Simulation summary

Within r²SCAN, CeAl31N32 [P-43m] is found to have a crystallographic density Dx of 3.46 g/cm³, an E_hull (compound itself excluded from the hull) of 76 meV atom⁻¹ and an energy of cohesion of 5.75 eV per atom.

V2W2O11 [P-1] (no spin) was studied in r2SCAN+U+rVV10, where its crystallographic density Dx equals 5.61 g/cm³.

Within r2SCAN+rVV10, ZnPdF6 [R-3] is found to have a crystallographic density Dx of 5.08 g/cm³, an E_hull (compound itself excluded from the hull) of -78 meV atom⁻¹ and an energy of cohesion of 3.33 eV per atom. When it is measured, the density is 4.9 g/cm³ (LiSbF6 type, X-ray).

Within r2SCAN+rVV10, ScGaTe3 [R3m] is found to have a crystallographic density Dx of 5.30 g/cm³, an E_hull (compound itself excluded from the hull) of 24 meV atom⁻¹ and an energy of cohesion of 3.82 eV per atom.

Within PBEsol, NbGe2 [P6222] is found to have a crystallographic density Dx of 8.31 g/cm³, an E_hull (compound itself excluded from the hull) of -141 meV atom⁻¹ and an electronic DOS g(EF) of 0.50 per eV per atom. When it is measured, the density is 8.295 g/cm³ (CrSi2 type, X-ray density).

LiScNiGe [F-43m] was studied in r2SCAN+rVV10, where its crystallographic density Dx equals 5.65 g/cm³, its E_hull (compound itself excluded from the hull) equals 3 meV atom⁻¹ and its energy of cohesion equals 4.36 eV per atom.

Y3Th5Co5Si9 [Amm2] was studied in r²SCAN, where its crystallographic density Dx equals 7.21 g/cm³, its E_hull (compound itself excluded from the hull) equals 137 meV atom⁻¹, its energy of cohesion equals 5.52 eV per atom and its electronic DOS g(EF) equals 0.64 per eV per atom.

Within r2SCAN+rVV10, 1T-TaS2 is found to have a crystallographic density Dx of 6.97 g/cm³, an E_hull (compound itself excluded from the hull) of 23 meV atom⁻¹, an energy of cohesion of 6.02 eV per atom and an electronic DOS g(EF) of 0.49 per eV per atom. In experiments on it, the density is 7.1 g/cm³ (1s, pycnometry). In experiments on TaS2 (phase not stated), the cohesive energy is 5.87 eV per atom.

Within r2SCAN+rVV10, CsNbWO5F2 [Pmm2] is found to have a crystallographic density Dx of 5.67 g/cm³ and an energy of cohesion of 6.02 eV per atom.

Within r2SCAN+U, Na2Ni2Mo3O12 [Pna21] is found to have a crystallographic density Dx of 4.23 g/cm³.

Within r²SCAN, AgCdIn2V3O12 [C2/c] is found to have a crystallographic density Dx of 4.85 g/cm³, an E_hull (compound itself excluded from the hull) of -2 meV atom⁻¹ and an energy of cohesion of 5.08 eV per atom.

Within r²SCAN, Sc4In2O9 [P-3c1] is found to have a crystallographic density Dx of 5.09 g/cm³, an E_hull (compound itself excluded from the hull) of 45 meV atom⁻¹ and an energy of cohesion of 6.23 eV per atom.

Within r2SCAN+rVV10, KNb2W13Bi2 [P4/nmm] (no spin) is found to have a crystallographic density Dx of 13.78 g/cm³, an energy of cohesion of 7.14 eV per atom and an electronic DOS g(EF) of 0.616 per eV per atom.

Within r²SCAN, Rb2PbS3 [C2/m] is found to have a crystallographic density Dx of 3.80 g/cm³, an E_hull (compound itself excluded from the hull) of 62 meV atom⁻¹ and an energy of cohesion of 3.09 eV per atom.

Within r²SCAN, Cu14Al14TeS27 [Pm] (no spin) is found to have a crystallographic density Dx of 3.60 g/cm³ and an energy of cohesion of 4.26 eV per atom.

Within r2SCAN+rVV10, Cs2HgBe11NiHf12Te12 [P1] is found to have a crystallographic density Dx of 7.64 g/cm³, an E_hull (compound itself excluded from the hull) of 22 meV atom⁻¹, an energy of cohesion of 4.79 eV per atom and an electronic DOS g(EF) of 0.21 per eV per atom.

Within r²SCAN, BiMgTaO6 [P42nm] is found to have a crystallographic density Dx of 7.79 g/cm³ and an energy of cohesion of 5.46 eV per atom.

Within r²SCAN, Na2Mo3O10 [C2/c] is found to have a crystallographic density Dx of 3.82 g/cm³, an E_hull (compound itself excluded from the hull) of 28 meV atom⁻¹ and an energy of cohesion of 5.30 eV per atom.

Within r²SCAN, La3Ge5 [R32] is found to have a crystallographic density Dx of 6.51 g/cm³, an E_hull (compound itself excluded from the hull) of -16 meV atom⁻¹, an energy of cohesion of 4.75 eV per atom and an electronic DOS g(EF) of 0.38 per eV per atom.

Within r2SCAN+rVV10, NaAl2TaN4 [P-3m1] is found to have a crystallographic density Dx of 5.75 g/cm³, an E_hull (compound itself excluded from the hull) of 122 meV atom⁻¹ and an energy of cohesion of 5.82 eV per atom.

Within r2SCAN+rVV10, Y2Se3 [C2/c] is found to have a crystallographic density Dx of 4.83 g/cm³, an E_hull (compound itself excluded from the hull) of 24 meV atom⁻¹ and an energy of cohesion of 5.52 eV per atom. When Y2Se3 (Fddd) is measured, the density is 5.13 g/cm³.

Within r²SCAN, Pb4Ir4O13 [F-43m] is found to have a crystallographic density Dx of 11.11 g/cm³, an energy of cohesion of 4.78 eV per atom and an electronic DOS g(EF) of 0.346 per eV per atom.

Within r²SCAN, LuIn3O6 [Ia-3] is found to have a crystallographic density Dx of 7.65 g/cm³, an E_hull (compound itself excluded from the hull) of 33 meV atom⁻¹ and an energy of cohesion of 5.18 eV per atom.

Within r²SCAN, YPd [P213] is found to have a crystallographic density Dx of 7.11 g/cm³, an E_hull (compound itself excluded from the hull) of 173 meV atom⁻¹, an energy of cohesion of 4.86 eV per atom and an electronic DOS g(EF) of 0.56 per eV per atom.